{"compound": "amorphous InGaZnO4", "system": "In atom (neighbours O at 2.07, 2.12, 2.19, 2.23 and 2.35 Å; H at 1.91 Å; nearest metal Zn at 2.96 Å; 1.91 Å from the defect) at interstitial H (charge 0; as H on metal; nearest metals Zn at 1.7 Å, In at 1.9 Å, Ga at 2.8 Å, Zn at 2.8 Å and In at 2.9 Å)", "method": "HSE06 on r2SCAN geometries", "remark": "a learned potential made the glass; the structure isn't a minimum in HSE06; this method's Ga and In couplings were 30 to 70% too small in two measured radicals; the isotropic part lacks core polarization; this form is never the stable one in HSE06", "¹¹⁵In hyperfine tensor average (Axx + Ayy + Azz)/3 [MHz]": -144, "smallest-magnitude principal value of the ¹¹⁵In hyperfine tensor [MHz]": -93.0, "¹¹⁵In hyperfine interaction along the principal axis of second-strongest coupling [MHz]": -164, "largest-magnitude eigenvalue of the In-115 hyperfine matrix [MHz]": -173}